MACE-MPA-0 (machine-learned potential) run on IrCo2 (P-3m1), under biaxial strain of +2.4% in the (0001) plane finished: energy relative to the unstrained structure = 23.69 meV per atom, average in-plane stress (tensile positive) = 11.97 GPa
PET-OMat-S (machine-learned potential) run on α-gallia, strained +2.25% in shear between [11-20] and [1-100] finished: energy relative to the unstrained structure = 1.517 meV per atom, shearing stress (τ) = 2.151 GPa
PET-OMat-S (machine-learned potential) run on Y6Si2PTe3 (C2/m), +3% biaxial strain in the (001) plane, other dimensions held finished: energy relative to the unstrained structure = 20.86 meV per atom, average in-plane stress (tensile positive) = 3.879 GPa
PET-OMat-S (machine-learned potential) run on CrAu5 (Cmmm), uniaxial ε_[010] = -3.6%, ε_⊥ = 0 finished: energy relative to the unstrained structure = 9.492 meV per atom, σ (uniaxial, tension positive) = -4.263 GPa